Simulation summary

amorphous In-Ga-Zn oxide (In:Ga:Zn = 1:2:1), O atom (bonded to 1 In, 2 Ga and 1 Zn; 3.37 Å from the defect) at an O vacancy holding one H (charge -1; as H on metal; the missing O was bonded to 2 In, 1 Ga and 1 Zn; nearest metals Zn at 1.9 Å, In at 2.3 Å, In at 2.3 Å, Ga at 2.5 Å and In at 3.4 Å) by r2SCAN (remark: such values missed their lab check; a learned potential made the glass; it may ionize in a larger cell; metals trap two of the electrons, and in HSE06 such forms are almost never as stable as charge +1; the sign means little, as η is near 1) → C_Q (e²qQ/h) of ¹⁷O -2.64 MHz, η (EFG) 0.94
amorphous In-Ga-Zn oxide (In:Ga:Zn = 10:1:1), O atom (bonded to 2 In and 1 Ga; 2.74 Å from the defect) at two interstitial H from a split H2 (charge 0; as one H on metal and a hydroxyl; the metals nearest to either H are In at 1.9 Å, In at 2.0 Å, In at 2.5 Å, In at 2.6 Å and In at 2.7 Å) by r2SCAN (remark: such values missed their lab check; a learned potential made the glass) → C_Q (e²qQ/h) of ¹⁷O 4.87 MHz, η (EFG) 0.52
amorphous In-Ga-Zn oxide (In:Ga:Zn = 2:1:2), O atom (bonded to 1 Ga and 3 Zn; 3.47 Å from the defect) at an O vacancy holding two H (charge +2; as one H on metal and a hydroxyl; the missing O was bonded to 2 In and 1 Zn; nearest metals In at 1.8 Å, Zn at 2.5 Å, Zn at 2.7 Å, In at 2.8 Å and Zn at 3.2 Å) by LAK on r²SCAN geometries (remark: such values missed their lab check; a learned potential made the glass; the structure isn't a minimum in HSE06; includes a lasting rearrangement of the glass) → C_Q (e²qQ/h) of ¹⁷O 2.40 MHz
amorphous InGaZnO_x (In/Ga/Zn molar ratio 2/3/1), O atom (bonded to 1 In, 2 Ga and 1 Zn at 1.88 to 2.29 Å), defect-free, quenched sample 5 by LAK on r²SCAN geometries (remark: such values missed their lab check; a learned potential made the glass) → C_Q (e²qQ/h) of ¹⁷O -3.07 MHz
amorphous InGaZnO_x (In/Ga/Zn molar ratio 1/3/6), O atom (bonded to 1 Ga and 2 Zn; 3.59 Å from the defect) at an O vacancy holding one H (charge -1; as H on metal; the missing O was bonded to 1 Ga and 3 Zn; nearest metals Ga at 1.8 Å, Zn at 2.0 Å, Zn at 2.0 Å, Zn at 2.6 Å and In at 3.3 Å) by r2SCAN (remark: such values missed their lab check; a learned potential made the glass; it may ionize in a larger cell; metals trap two of the electrons, and in HSE06 such forms are almost never as stable as charge +1) → C_Q (e²qQ/h) of ¹⁷O 5.45 MHz, η (EFG) 0.27
a-In₂O₃, O atom (bonded to 4 In; 3.48 Å from the defect) (the higher in coupling of 2 such) at an O vacancy (charge +2; the missing O was bonded to 3 In; nearest metals In at 2.2 Å, In at 2.3 Å, In at 2.4 Å, In at 3.1 Å and In at 3.2 Å) by r2SCAN (remark: such values missed their lab check; a learned potential made the glass; the sign means little, as η is near 1) → C_Q (e²qQ/h) of ¹⁷O 2.44 MHz, η (EFG) 0.91
a-InZnO (In:Zn = 2:1), O atom (bonded to 2 In and 1 Zn; 3.36 Å from the defect) at interstitial H (charge +1; as a hydroxyl; nearest metals Zn at 2.3 Å, Zn at 2.4 Å, In at 2.7 Å, Zn at 2.9 Å and In at 2.9 Å) by HSE06 on r²SCAN geometries (remark: such values missed their lab check; a learned potential made the glass) → C_Q (e²qQ/h) of ¹⁷O 5.49 MHz
amorphous In-Ga-Zn oxide (In:Ga:Zn = 1:3:2), O atom (bonded to 2 In and 1 Ga; 2.61 Å from the defect) at an O vacancy (charge +2; the missing O was bonded to 2 Ga and 1 Zn; nearest metals Ga at 2.0 Å, Zn at 2.2 Å, Ga at 2.2 Å, Ga at 2.9 Å and Ga at 2.9 Å) by LAK on r²SCAN geometries (remark: such values missed their lab check; a learned potential made the glass) → C_Q (e²qQ/h) of ¹⁷O 4.64 MHz